Within r2SCAN ΔSCF on r2SCAN+rVV10 geometries, a C atom (in CH3; bonded to 3 H, and to 3 Mo of the surface) of reacted AlHMe2 (split into CH3Al (on Mo), H (on Mo) and CH3 (on Mo)) on bare Mo(110) (coverage 0.89 per nm²) (remark: its lab check passed, but had no case like this; other products may be lower) is found to have a C 1s binding energy (referenced to the Fermi level, calibrated to one measured line) of 284.19 eV.
A C atom (in C3H7Cl2Si; bonded to 2 H, C and Si) of the adsorbed product of the step Si-H* + Si(nPr)Cl3 → Si-Si(nPr)Cl2* + HCl on 2×1-reconstructed Si(100) slab with both atoms of every dimer singly H-terminated (coverage 0.85 per nm²) was studied in r2SCAN ΔSCF on r2SCAN+rVV10 geometries (remark: its lab check passed, but had no case like this; the product may have lower forms), where its C 1s binding energy (referenced to the vacuum level of the adsorbate-free surface, calibrated to one measured line) equals 289.00 eV.
A C atom (bonded to 3 H and Al, and to Hf of the surface) of intact adsorbed AlMe2(OiPr) on HfO2(-111) (monoclinic, hydroxylated, 2.3 terminal OH nm⁻² + 2.3 bridging OH nm⁻²) (coverage 0.76 per nm²) was studied in PBEsol ΔSCF on r2SCAN+rVV10 geometries (remark: its lab check passed, but had no case like this), where its C 1s binding energy (referenced to the vacuum level of the adsorbate-free surface, calibrated to one measured line) equals 288.20 eV.
Within HSE06 ΔSCF on r2SCAN+rVV10 geometries, a C atom (bonded to 3 H and C; one of 8 alike) of gaseous tetraisopropoxotitanium (Ti(OiPr)4) (isolated molecule) is found to have a C 1s binding energy (referenced to the vacuum level, calibrated to one measured line) of 290.16 eV and a ΔBE(C 1s) vs. gas-phase CH4 (reference C bonded to 4 H) of -0.68 eV.